Calculated properties

| crystal | symmetry | theory | result |
|---|---|---|---|
| BaIrIn | P2₁/c | r2SCAN meta-GGA | V_zz at the Ba nucleus 4.25 ×10²¹ V/m²; η of the EFG at Ba 0.91; modulus of the barium nuclear quadrupole coupling e²Qq/h 24.3 MHz; frequency of the uppermost Ba NQR line 13.7 MHz; V_zz at the In nucleus -28.3 ×10²¹ V/m²; η of the EFG at In 0.30 |
| FrRbTe₅ | Cm | r2SCAN+rVV10 | V_zz at the Fr nucleus -10.8 ×10²¹ V/m²; η of the EFG at Fr 0.20; V_zz at the Rb nucleus -1.75 ×10²¹ V/m²; η of the EFG at Rb 0.09; modulus of the rubidium nuclear quadrupole coupling e²Qq/h 5.65 MHz; frequency of the uppermost Rb NQR line 2.83 MHz |